Computed values

compound & space group & system & theory & c-axis lattice thermal conductivity at room temperature from the Boltzmann transport equation with r2SCAN [W m⁻¹ K⁻¹] \\
\hline
PbZrO4 & P2/c & temperature: 300 & DFT (r2SCAN) & 10.15 \\